Calculated properties

Pd2MnNiO4 [C2/m], lattice parameters set to Pd2CoNiO4 values
functional: r2SCAN meta-GGA
density of states N(E) averaged over approximately E_F ± 0.2 eV: 0.270 states/eV per atom
spin polarisation in the vicinity of the Fermi level: 36.18 %
maximum atom-resolved spin moment: 2.688 Bohr magnetons

NiRhCo2 [P3m1]
functional: SevenNet-l3i5 (machine-learned potential)
C44: 66.00 GPa
Poisson's ratio ν_H in the Hill approximation: 0.346
isotropic aggregate V_P: 5.814 km/s
aggregate shear-wave velocity V_S: 2.818 km/s
Debye temperature derived from elastic moduli: 412.8 K

HfTiNi2Si4 [Pm], +2% [100] uniaxial strain, lateral dimensions fixed
functional: DFT (PBE)
density of states N(E) averaged over approximately E_F ± 0.2 eV: 0.572 states/eV per atom
energy relative to the unstrained structure: 4.035 meV per atom
longitudinal stress in uniaxial tension (+) or compression (−): 4.756 GPa

Si2Sb2O [I4/mmm], on the lattice of Si2As2O
functional: DFT (PBE)
nearest-neighbor distance averaged over all atoms: 1.966 Å
average distance from the Sb site to its 4 nearest neighbors: 2.512 Å